DFT results

Within r²SCAN+D3(BJ), CBr₄N₂S₃ (Pna2₁, orthorhombic) (P = 3 GPa) (remark: without LO-TO splitting) is found to have a top zone-centre optical mode of 1345 cm⁻¹.
L12 Ni3Ge (Pm-3m) (at 9 GPa) was studied in r²SCAN, where its DOS within ~0.4 eV of EF equals 0.601 states/eV per atom.
Ti₄CoNi₃ (Cm, monoclinic) (Cm site ordering, fraction of unlike pairs = 50%) was studied in GGA-PBEsol, where its mean atomic volume equals 13.1 Å3/atom.
Within r²SCANh, C₂I₄O₂Pt₂ (C2/c, monoclinic) (under biaxial strain of -2.25% in the (001) plane) is found to have a computed bandgap energy of 2.41 eV.
Within LDA, W₃Pd₂ (I4/mmm, tetragonal) ((110) in-plane biaxial strain of +3%, no out-of-plane cell relaxation) is found to have a DOS within ~0.2 eV of EF of 0.795 states/eV per atom.
C₅H₅FIN (P2₁/m, monoclinic) was studied in rVV10, where its mean atomic volume equals 13.4 Å3/atom.
Na₄Si₃Ge (Pmm2, orthorhombic) was studied in AM05 (remark: doubtful: it includes the strain energy of another functional's geometry), where its enthalpy of formation equals 0.04 eV/atom.
Within PET-OMAD-S (machine-learned potential), NaPbSb (P6₃mc, hexagonal) is found to have a C44 of 18.60 GPa, a Poisson's ratio (Voigt–Reuss–Hill average) of 0.257, an aggregate compressional wave velocity VP of 2.592 km/s, a polycrystalline transverse sound velocity of 1.482 km/s and a Debye temperature from elastic constants of 155.5 K.
Cd₃SnTe₄ (Pm3̄m, cubic) ([110], [001] shear strain component = +2.25%) was studied in r²SCAN-L, where its DOS within ~0.2 eV of EF equals 0.185 states/eV per atom, its energy relative to the unstrained structure equals 0.878 meV atom⁻¹ and its stress in shear equals 0.439 GPa.
Within BEEF-vdW, ZrWV₂C₄ (C2/m, monoclinic) is found to have a DOS within ~0.2 eV of EF of 0.449 states/eV per atom.
La₂Cu₄GeSb₃ (P4̄m2, tetragonal) was studied in revTPSS (remark: doubtful: it includes the strain energy of another functional's geometry), where its enthalpy of formation equals -0.57 eV/atom.
KBaAgHfS4 (P-42c) was studied in PBEsol0, where its computed smallest valence-to-conduction band gap at the same k-point equals 3.238 eV and its median optical excitation energy equals 7.471 eV.